- L12 triiron aluminide [#221]: DFT-r2SCAN L* value 84, CIELAB a* (+ red, − green) 3, b* (CIELAB color) 7, CIE 1976 a,b chroma 7